Computed values

TlGaBi2 in P4/mmm (+2% biaxial strain in the (001) plane) was studied in PBEsol, where its average in-plane stress (σ$_{xx}$ + σ$_{yy}$)/2 (tensile > 0) equals 1.147 GPa.
Li$_4$Au$_2$SiSn in R3m was studied in MACE-MPA-0 (machine-learned potential), where its E$_f$ equals -0.49 eV/atom.
Within PBE+D3(BJ), Bi$_3$SbSeTe$_5$ in Cm (-1% biaxial strain in the (100) plane) is found to have a V/N of 32.0 Å³/atom.
Within PBE, elpasolite LaNaCs$_2$Cl$_6$ in Fm-3m is found to have a softest optical mode frequency at q = 0 (negative if unstable) of -32.30 cm-1, a relative permittivity ε$_r$ (electronic contribution, averaged over directions) of 2.648, a n$_∞$ (orientational average) of 1.627 and an extraordinary minus ordinary refractive index of 0.000.
Within GFN1-xTB (tight binding), B1 VC (+2% biaxial strain in the (001) plane, other dimensions held) is found to have a softest optical mode frequency at q = 0 (negative if unstable) of 374.3 cm-1.
Within PBE, YVSi3 in P63/mmc is found to have a net spin moment of 0.00 μB per atom.
Within PBEsol, Sn$_2$BiAu in P-3m1 is found to have a volumetric mass density of 9.892 g/cm3, a mean distance to the closest neighbouring atom of 2.929 Å, a cell length a of 4.404 Å, a unit-cell edge length c of 6.430 Å and an average distance from the Bi site to its 8 nearest neighbors of 3.213 Å.
Sn$_3$AgAu$_2$ in R-3c (on the lattice of Au2CuSn3) was studied in PBE, where its density of states within about 0.4 eV of the Fermi energy equals 0.358 states/eV per atom.
Within r²SCAN, TiZrPbSnO$_6$ in Imm2 (-2.4% biaxial strain in the (001) plane) is found to have a first-shell O bond distance (max.) of 2.084 Å and a lattice strain perpendicular to the (001) planes of 7.074 %.
Within PBE, bcc K is found to have a bulk modulus K of 7 GPa. Experimentally, it has a bulk modulus of 3.2 GPa (300 K).
Within LDA, Sr2TiSnO6 in P4/mmm (at 16 GPa) is found to have a V/N of 11.4 Å³/atom.
Within GFN1-xTB (tight binding), SiGe in R-3m (-1% uniaxial strain along [11-20]) is found to have a ΔE vs. the undeformed cell of 0.810 meV per atom and an axial stress under uniaxial loading (tensile positive) of -1.081 GPa.
Zn$_2$HgCdS$_4$ in P3m1 (P3m1 order with 10% unlike pairs) was studied in PBE (remark: doubtful: it includes the strain energy of another functional's geometry), where its E$_f$ equals -0.58 eV/atom.
Within MACE-MPA-0 (machine-learned potential), Li$_4$Cl$_3$Br in C2/m (+1.5% biaxial strain in the (001) plane) is found to have a ΔE vs. the undeformed cell of 1.496 meV per atom and an average in-plane stress (σ$_{xx}$ + σ$_{yy}$)/2 (tensile > 0) of 0.839 GPa.
Within PBEsol, FePt2Ni in Pmmm (+2.4% uniaxial strain along [001]) is found to have a net spin moment of 1.03 μB per atom.
Within PET-MAD-S 1.6 (machine-learned potential), WTa in Cmmm is found to have an isotropic shear modulus μ (Hill approximation) of 70.39 GPa, a Young's modulus E in the Hill approximation of 188.0 GPa, a Poisson's ratio (Voigt–Reuss–Hill average) of 0.336, a longitudinal wave velocity of the polycrystalline aggregate of 3.980 km/s, a polycrystalline transverse sound velocity of 1.980 km/s and a Debye temperature from elastic wave velocities of 257.9 K.